DFT results

crystal & symmetry & case & functional & remark & result \\
\hline
orthorhombic silver potassium carbonate & Ibca, No. 73 & temperature: 300 K & r2SCAN & - & lattice thermal conductivity along the a axis 1.6 W/m-K \\
PdPt2Ga6 & P-3m1 & - & r2SCAN & - & main component V$_{zz}$ of the EFG tensor at Pt -1.96 ×10²¹ V/m²; η$_{Q}$(Pt) 0.00 \\
tetragonal ZnCoZr$_{4}$ & P4/mcc, No. 124 & - & r2SCAN & - & Weiss constant θ 30 K \\
hexagonal AuNiBa$_{2}$As$_{2}$ & P$\bar{6}$m2, No. 187 & - & r²SCAN+rVV10 & - & main component V$_{zz}$ of the EFG tensor at Au 45.4 ×10²¹ V/m²; η$_{Q}$(Au) 0.00 \\
LiMgPdSn-type GaCoFeMn & - & - & r²SCAN + spin-orbit coupling & - & MCA constant -0.37 MJ/m³; magnetocrystalline anisotropy energy -0.037 meV per magnetic atom \\
Sr2IO5 & C2 & - & r²SCAN shifted to the HSE06 gap & - & RI at 589 nm 1.24; α at 589 nm (direct transitions only) 17 per μm \\
YAs on Cd2SeTe(001) & - & - & r²SCAN with HSE06 band edges & this method failed a lab check: a barrier's change between two contacts on one III–V crystal; this method failed a lab check: a barrier's change between two nitrides or other such compounds on Si or Ge & Schottky barrier height for electrons -0.20 eV; Schottky barrier height for holes 1.29 eV \\
orthorhombic SrBa$_{3}$Si$_{2}$ & Pmc2$_{1}$, No. 26 & p-type conduction & r²SCAN + spin-orbit coupling & The undoped crystal's own electrons and holes change the coefficient by 10 μV/K or more up to 10¹⁹ per cm³ at 600 K and up to 10²⁰ at 900 K, and the second set's often at heavier doping and lower temperature too. Those values, of which some even have their sign reversed, hang on the gap, and on giving electrons and holes the same relaxation time. r2SCAN usually makes a gap too narrow. HSE06 gives these bands a gap of 0.60 eV & (PF/τ)_max (300 K, abs(S) ≥ 100 μV/K) 6.2 ×10¹⁰ W/(m K² s) \\
TlTi2(PO4)3 & R-3c & at 300 K & r2SCAN & - & heat-capacity-weighted relative anharmonic linewidth (% of phonon frequency) 2.8 \\
Rh2IrPt & Pmmm & - & r2SCAN & - & main component V$_{zz}$ of the EFG tensor at Pt -1.37 ×10²¹ V/m²; η$_{Q}$(Pt) 0.70 \\
BaMnMoO6 & P312 & - & r²SCAN + spin-orbit coupling & - & manganese orbital moment m$_{orb}$ for S ∥ c -0.014 μ_B; Mn orbital magnetic moment (spin quantization axis along [1 $\bar{1}$ 0]) -0.016 μ_B \\
tetragonal dimagnesium titanate & - & H$_\text{i}$ center, Δμ at the growth limit of lowest defect ΔH$_{f}$ & r²SCAN with HSE06 band edges & - & defect formation energy with E$_{F}$ halfway between the VBM and CBM 0.57 eV \\
orthorhombic Pt$_{5}$RhMn$_{2}$ & Pbam, No. 55 & - & r2SCAN & - & η$_{Q}$(Mn) 0.64 \\
BiInO3 & R3c & - & r2SCAN & - & one-dimensional rms displacement of Bi atoms at 298 K 0.086 Å; one-dimensional rms displacement of In atoms at 298 K 0.076 Å; one-dimensional rms displacement of O atoms at 298 K 0.094 Å \\
orthorhombic Au$_{2}$Sc$_{7}$S$_{2}$ & Imm2, No. 44 & 197Au Mössbauer spectroscopy & r2SCAN & - & electric quadrupole splitting at the gold nucleus 2.83 mm/s; main component V$_{zz}$ of the EFG tensor at Au 24.3 ×10²¹ V/m²; η$_{Q}$(Au) 0.79 \\
tetragonal Ga$_{2}$PtPd$_{9}$ & P4/mmm, No. 123 & - & r2SCAN & - & main component V$_{zz}$ of the EFG tensor at Pt -6.68 ×10²¹ V/m²; η$_{Q}$(Pt) 0.00 \\
orthorhombic ZnCa$_{2}$O$_{3}$ & Cmc2$_{1}$, No. 36 & Zn$_\text{i}$ center, Δμ at the growth limit of lowest defect ΔH$_{f}$ & r²SCAN with HSE06 band edges & further charges may be stable & formation energy (charge +1, Fermi level at VBM) 0.22 eV \\
tetragonal Pd$_{8}$Ru & I4/mmm, No. 139 & - & r²SCAN + spin-orbit coupling & - & ruthenium orbital moment m$_{orb}$ for S ∥ c 0.088 μ_B; ruthenium orbital moment m$_{orb}$ for S ∥ a 0.089 μ_B \\
KNaBiCl6 & P312 & - & HSE06 & - & maximum absolute site-projected moment within Bi spheres 0.13 μ_B; maximum absolute site-projected moment within Cl spheres 0.12 μ_B \\
La3IrO7 & Cmcm & - & r2SCAN & - & main component V$_{zz}$ of the EFG tensor at Ir -30.0 ×10²¹ V/m²; η$_{Q}$(Ir) 0.85; magnitude of C$_{Q}$(Ir) 592 MHz; highest zero-field quadrupole resonance frequency of the Ir nuclei 330 MHz \\
Tb3ONSe2 & C2/m & V on Tb's site, site 4i at 0.39 0 0.06, in the growth that favours it most & r²SCAN with HSE06 band edges & further charges may be stable & formation energy (charge +2, Fermi level at VBM) -0.61 eV; formation energy (charge +1, Fermi level at VBM) 0.65 eV \\
Fm-3m Rh(110) on I-43d Bi4Si3O12(110) & - & - & r²SCAN+rVV10 with HSE06 band edges & this method failed a lab check: a barrier's change between two metals on one substrate & Schottky barrier height for electrons 2.16 eV \\
monoclinic Ir$_{2}$NiMg$_{8}$ & C2/m, No. 12 & - & r2SCAN & - & magnitude of C$_{Q}$(Ir) 98.5 MHz; highest zero-field quadrupole resonance frequency of the Ir nuclei 55.1 MHz \\
cubic carbon & Fd$\bar{3}$m, No. 227 & (As$_\text{C}$ + P$_\text{C}$) complex & r2SCAN & As_C–P_C(0) is lower with its parts further apart; As_C–P_C(-1) is lower with its parts further apart & ε(0/-) − E$_{v}$ 4.65 eV \\